Simulation summary

compound & space group & case & theory & remark & result \\
\hline
hexagonal ruthenium & No. 194 & step along [1-210] (that of faces tilted towards (10-10)) on the (10-11) surface, one-layer step derived from non-reconstructed vicinal (20-21), 8.5 Å terraces capped by a narrowly spaced plane pair, energetically preferred edge termination at the PBEsol level, its lowest-coordination site being Ru with 8 nearest neighbors & r2SCAN+rVV10 on rescaled PBEsol geometries & this method missed its lab check; depends on the convention for the terraces' area, here their perpendicular projection & formation energy per step-edge period 307 meV; E_step per unit length 113.7 meV/Å \\
cubic nickel monoaluminide & No. 221 & step along [011] on the Al-ended (100) surface, unreconstructed, one layer high, from the vicinal (5 -1 1) surface with terraces 10.1 Å wide, third lowest-energy edge termination in PBEsol at midway chemical potentials, whose least coordinated atom is Al with 4 neighbours, with 1 more Al atom per period than the crystal and its terraces would have & RPBE on rescaled PBEsol geometries & the same calculation in r2SCAN+rVV10 missed its lab check & formation energy per step period at the center of the chemical potential range bounded by the pure elements 1169 meV; E_step per unit length (μ midway between the pure-element limits) 283.5 meV/Å; step energy per repeat unit under Ni-rich conditions (Δμ_Ni = 0 relative to elemental Ni) 1813 meV; step energy per repeat unit under Al-rich conditions (Δμ_Al = 0 relative to elemental Al) 525 meV \\